compound & space group & system & functional & adsorption energy of whole N2 in RPBE [eV] \\
\hline
Ag8Ca19N7 & Fm-3m & (1 0 0) face & RPBE & -0.08 \\
CaFePH & P4/nmm & (102) surface & RPBE & -0.38 \\
Ir5Th2B4 & Fmmm & (0 1 0) face & RPBE & -0.87 \\
Zr4Os7Ge6 & Im-3m & (111) surface & RPBE & -0.84 \\
post-perovskite IrCaO3 & - & (1 3 0) face & RPBE & -0.69 \\
Pt3W5 & Cmmm & (2 2 1) face & RPBE & -1.05 \\
AlTh4Ge & I422 & (1 1 0) face & RPBE & -2.60 \\
Ni2Zr2As3 & C2/m & (1 0 -1) face & RPBE & -0.20 \\
Ca7Sn3O2 & Cmmm & (010) surface & RPBE & -0.15 \\
SnBa6O2 & C2/m & (0 0 1) face & RPBE & -0.92 \\
Ga8CoY2 & P4/mmm & (0 0 1) face & RPBE & -0.21 \\
CrB-type ScSi & - & (0 1 0) face & RPBE & -0.32 \\
RuTmP & P-62m & (11-21) face & RPBE & -0.42 \\
Ga12RhHo4 & Im-3m & (1 1 1) face & RPBE & -0.30 \\
Rh3Pr2Ge & R-3m & (01-12) face & RPBE & -0.81 \\
Zr3Th2Si4 & P2_1/c & (1 1 0) face & RPBE & -1.99 \\
Ga3PdZr2 & Cm & (0 0 1) face & RPBE & -0.42 \\
Ga2Co3Mn3 & Pmmm & (0 0 1) face & RPBE & -0.55 \\
La5CS4 & I4/m & (0 0 1) face & RPBE & -0.55 \\